formula	space group	functional	result
La5CS4	I4/m	DFT-r2SCAN	elastic constant (C11) 172 GPa; elastic constant (C12) 49.6 GPa; elastic constant (C13) 29.4 GPa; elastic constant (C33) 195 GPa; elastic constant (C44) 33.0 GPa; elastic constant (C66) 49.5 GPa
Sr<sub>2</sub>Ga<sub>2</sub>Al	C2/m	DFT-r2SCAN	elastic constant (C46) 3.5 GPa
La<sub>2</sub>Cu<sub>7</sub>Al	P-4m2	DFT-r2SCAN	elastic constant (C11) 119 GPa; elastic constant (C12) 64.2 GPa; elastic constant (C13) 88.7 GPa; elastic constant (C33) 113 GPa; elastic constant (C44) 28.6 GPa; elastic constant (C66) 5.1 GPa
CaLa<sub>3</sub>Y<sub>3</sub>	P-1	DFT-r2SCAN	elastic constant (C45) -0.3 GPa; elastic constant (C46) 0.2 GPa; elastic constant (C56) -0.1 GPa
Ta<sub>3</sub>Ge	I-4	DFT-r2SCAN	elastic constant (C11) 294 GPa; elastic constant (C12) 192 GPa; elastic constant (C13) 141 GPa; elastic constant (C33) 368 GPa; elastic constant (C44) 66.4 GPa; elastic constant (C66) 114 GPa
NaCaSiO<sub>3</sub>(OH)	P2<sub>1</sub>	DFT-r2SCAN	elastic constant (C46) 5.8 GPa
SbBO<sub>4</sub>	I4<sub>1</sub>/amd	DFT-r2SCAN	elastic constant (C11) 468 GPa; elastic constant (C12) 16.6 GPa; elastic constant (C13) 171 GPa; elastic constant (C33) 614 GPa; elastic constant (C44) 143 GPa; elastic constant (C66) 68.6 GPa
Y<sub>4</sub>InN<sub>3</sub>	P6<sub>3</sub>/mmc	DFT-r2SCAN	elastic constant (C11) 235 GPa; elastic constant (C12) 69.0 GPa; elastic constant (C13) 56.9 GPa; elastic constant (C33) 224 GPa; elastic constant (C44) 72.2 GPa
Ca<sub>2</sub>Zn<sub>2</sub>As<sub>3</sub>	C2/m	DFT-r2SCAN	elastic constant (C11) 116 GPa; elastic constant (C12) 24.5 GPa; elastic constant (C13) 31.5 GPa; elastic constant (C22) 129 GPa; elastic constant (C23) 38.5 GPa; elastic constant (C33) 109 GPa
CaBi<sub>7</sub>Ti<sub>6</sub>O<sub>24</sub>	P1	DFT-r2SCAN	elastic constant (C44) 49.3 GPa; elastic constant (C55) 63.3 GPa; elastic constant (C66) 58.8 GPa; elastic constant (C14) -7.1 GPa; elastic constant (C15) 0.7 GPa; elastic constant (C16) -3.5 GPa
CaBiO<sub>3</sub>	R-3	DFT-r2SCAN	elastic constant (C15) 2.9 GPa
CuAlTeSe	Cc	DFT-r2SCAN	elastic constant (C46) -1.0 GPa
Bi<sub>2</sub>SF<sub>4</sub>	P4<sub>2</sub>/mnm	DFT-r2SCAN	elastic constant (C11) 145 GPa; elastic constant (C12) 77.8 GPa; elastic constant (C13) 84.9 GPa; elastic constant (C33) 194 GPa; elastic constant (C44) 54.2 GPa; elastic constant (C66) 44.4 GPa
Cu7Ag	Fmmm	DFT-r2SCAN	elastic constant (C44) 77.1 GPa; elastic constant (C55) 22.7 GPa; elastic constant (C66) 74.2 GPa
Pd<sub>2</sub>GeAs	Pmc2<sub>1</sub>	DFT-r2SCAN	elastic constant (C44) 66.4 GPa; elastic constant (C55) 52.7 GPa; elastic constant (C66) 24.0 GPa
Y<sub>4</sub>CI<sub>5</sub>	C2/m	r2SCAN+rVV10	elastic constant (C11) 51.1 GPa; elastic constant (C12) 6.9 GPa; elastic constant (C13) 13.8 GPa; elastic constant (C22) 91.2 GPa; elastic constant (C23) 22.9 GPa; elastic constant (C33) 69.2 GPa